Compound  Symmetry  Method  Volume per atom [Å3/atom]
sodium vanadium tungsten iodide (NaVWI6)  P42/m  DFT-HSE06  37
BaLaFeMoO6  P21/m  r2SCAN+U  13
SiTe4Zn2  I-4  r2SCAN+rVV10  29
Cr2Se2IBr  P3m1  r2SCAN+rVV10  24
yttrium molybdenum nitride (Y3MoN5)  I4/mcm  DFT-r2SCAN  13
FOV  Pmn21  r2SCAN+U  11
manganese aluminum tin germanide (Mn4AlSnGe)  C2/m  DFT-r2SCAN  16
yttrium zinc tantalum nitride (Y2Zn2TaN5)  Pm  DFT-r2SCAN  13
yttrium molybdenum nitride (Y2MoN4)  Pnma  DFT-r2SCAN  15
thorium copper antimonide (ThCu5Sb3)  P21/m  r2SCAN+rVV10  19
CoIrO3  P-421m  r2SCAN+U  11
zinc gallium sulfide (ZnGa2S4)  P-1  DFT-r2SCAN  21